Calculated properties

reaction acac* → CH3CCHC(CH3)O* + O* on Al-terminated RuAl(100), acac: acetylacetonate by optB88-vdW//rev-vdW-DF2 (remark: not checked against measurements) -> surface reaction energy ΔE, each adsorbate in its own cell -0.24 eV